Simulation summary

## wurtzite AlN, Ir substitutional on Al, charge +1, spin 1/2, about C1 symmetry, nucleus: N with 3 Al at 1.89 to 1.92 Å and 1 Ir at 1.98 Å, 1.98 Å from the atom with the most spin
hybrid DFT (HSE06) results
principal ¹⁴N hyperfine value (smallest in size): -1.91 MHz
principal ¹⁴N hyperfine value (middle in size): -4.32 MHz
principal ¹⁴N hyperfine value (largest in size): 10.6 MHz
core-polarization part of the isotropic ¹⁴N hyperfine coupling: -3.43 MHz

## wurtzite GaN (P63mc), Ir on Ga's site, charge 0, spin 1, about Cs symmetry, nucleus: N with 3 Ga at 1.91 to 1.96 Å and 1 Ir at 2.04 Å, 2.04 Å from the atom with the most spin, mean of 2 alike
hybrid DFT (HSE06) results
principal ¹⁴N hyperfine value (smallest in size): 3.87 MHz
principal ¹⁴N hyperfine value (middle in size): 7.57 MHz
principal ¹⁴N hyperfine value (largest in size): 12.4 MHz
core-polarization part of the isotropic ¹⁴N hyperfine coupling: -3.19 MHz

## h-BN, Mg substitutional on B neighboring a Si substitutional on B, at the measured lattice, charge +1, spin 1/2, about C1 symmetry, nucleus: N with 1 B at 1.39 Å, 1 Si at 1.63 Å and 1 Mg at 1.97 Å, 2.6 Å from the atom with the most spin
hybrid DFT (HSE06) results
principal ¹⁴N hyperfine value (smallest in size): 19.3 MHz
principal ¹⁴N hyperfine value (middle in size): 19.7 MHz
principal ¹⁴N hyperfine value (largest in size): 37.0 MHz
core-polarization part of the isotropic ¹⁴N hyperfine coupling: -5.37 MHz

## MgO (Fm3̄m), N substitutional on O neighboring a vacancy on the O sublattice, charge 0, spin 1/2, about C2v symmetry, nucleus: N with 6 Mg at 2.04 to 2.09 Å, part of the defect, 4.74 Å from the atom with the most spin
hybrid DFT (HSE06) results
principal ¹⁴N hyperfine value (smallest in size): 5.31 MHz
principal ¹⁴N hyperfine value (middle in size): 5.33 MHz
principal ¹⁴N hyperfine value (largest in size): 13.6 MHz
core-polarization part of the isotropic ¹⁴N hyperfine coupling: -2.61 MHz

## baddeleyite (ZrO₂), N substitutional on O neighboring a Ta substitutional on Zr, charge -1, spin 1/2, on the O site with 4 Zr at a mean 2.21 Å, about C1 symmetry, nucleus: N with 1 Ta at 2.11 Å and 3 Zr at 2.12 to 2.19 Å, part of the defect, 2.11 Å from the atom with the most spin
hybrid DFT (HSE06) results
principal ¹⁴N hyperfine value (smallest in size): -1.67 MHz
principal ¹⁴N hyperfine value (middle in size): -4.51 MHz
principal ¹⁴N hyperfine value (largest in size): -5.62 MHz
core-polarization part of the isotropic ¹⁴N hyperfine coupling: 0.55 MHz